Within DFT (r2SCAN), ZnO (space group P63mc) with 2.08% Mo occupancy of the Zn sites (8.8×10²⁰ Mo atoms per cm³) (periodic array of neutral dopants, at the undoped r2SCAN lattice, site symmetry 3m) (remark: not checked against measurements) is found to have an avg. NN bond length at the Mo atom of 1.945 Å, a minimum nearest-neighbour distance of Mo of 1.921 Å, a largest distance from Mo to a nearest neighbor of 2.017 Å, a Mo offset from the regular lattice position of 0.27 Å, a total magnetic moment per dopant of 2.02 μ_B and an average nearest-neighbor distance of the replaced atom in the undoped crystal of 1.973 Å.
β-Ga2O3 (C2/m) with Mo on 2.5% of the Ga sites (9.5×10²⁰ cm⁻³) (periodic array of neutral dopants, site beside 6 O, at the undoped r2SCAN lattice, site symmetry m) was studied in DFT (r2SCAN) (remark: not checked against measurements), where its avg. NN bond length at the Mo atom equals 2.098 Å, its minimum nearest-neighbour distance of Mo equals 2.066 Å, its largest distance from Mo to a nearest neighbor equals 2.137 Å, its Mo offset from the regular lattice position equals 0.03 Å, its total magnetic moment per dopant equals 3 μ_B and its average nearest-neighbor distance of the replaced atom in the undoped crystal equals 1.998 Å.